DFT (r2SCAN) run on BaP4O11 in P2_1/c finished: formation energy = -2.46 eV per atom
DFT (r2SCAN) run on Ag12AlSn3 in P4/mmm finished: formation energy = 0.03 eV per atom
DFT (r2SCAN) run on VNi5In in P4/mmm finished: formation energy = -0.09 eV per atom
DFT (r2SCAN) run on Ti4WAl3 in P4/mmm finished: formation energy = -0.33 eV per atom
DFT (r2SCAN) run on V7Ni in I4/mmm finished: formation energy = -0.06 eV per atom
DFT (r2SCAN) run on KNpO4 in P2_1/c finished: formation energy = -2.61 eV per atom
DFT (r2SCAN) run on Sc6PdBi2 in P-62m finished: formation energy = -0.64 eV per atom
DFT (r2SCAN) run on AuNbS2 in P-6m2 finished: formation energy = -0.95 eV per atom
DFT (r2SCAN) run on CaNi2Pt in R-3m finished: formation energy = -0.40 eV per atom
DFT (r2SCAN) run on La3Fe7B2 in R-3m finished: formation energy = 0.04 eV per atom
DFT (r2SCAN) run on Pd2CuGa6 in P-3m1 finished: formation energy = -0.33 eV per atom
r2SCAN+rVV10 run on SrIrSb in C2/m finished: formation energy = -0.69 eV per atom
DFT (r2SCAN) run on FeCo4 in C2/m finished: formation energy = -0.06 eV per atom
DFT (r2SCAN) run on HfPt5 in Cmmm finished: formation energy = -0.79 eV per atom
DFT (r2SCAN) run on K2(N3)Cl in P4/mbm finished: formation energy = -0.85 eV per atom
DFT (r2SCAN) run on Y3Mg3PdPt2 in P-62m finished: formation energy = -0.91 eV per atom
DFT (r2SCAN) run on Sc3CuZn3 in Imm2 finished: formation energy = -0.32 eV per atom
DFT (r2SCAN) run on BaIrPd2In4 in R-3m finished: formation energy = -0.50 eV per atom
r2SCAN+rVV10 run on La3BiN in P6_3/mmc finished: formation energy = -1.20 eV per atom
r2SCAN+rVV10 run on KCe2S6 in Immm finished: formation energy = -1.72 eV per atom
DFT (r2SCAN) run on CsRb3Zn2H8 in P-3m1 finished: formation energy = -0.28 eV per atom
r2SCAN+rVV10 run on C14H10CuN2O8 in P-1 finished: formation energy = -0.48 eV per atom
DFT (r2SCAN) run on Mg5NiAg6 in Immm finished: formation energy = -0.12 eV per atom
DFT (r2SCAN) run on Ce3Ru4Ge13 in P42mc finished: formation energy = -0.44 eV per atom